Simulation summary

Formula & Case & Method & Remark & Acid ionization constant (pK_a) at 25 °C \\
\hline
ionization equilibrium [Ni(C₅H₇O₂)(H₂O)₄]⁺ ⇌ H⁺ + [Ni(C₅H₇O₂)(OH)(H₂O)₃] in aqueous media & ligand, in any protonation state: acetylacetonate & r2SCAN-D4/SMD//B3LYP-D4 with no outer waters and a literature proton hydration energy & the same calculation in ωB97M-V/SMD missed its lab check; the method's mean absolute error on like measurements is 4.0 log units & 13.6 \\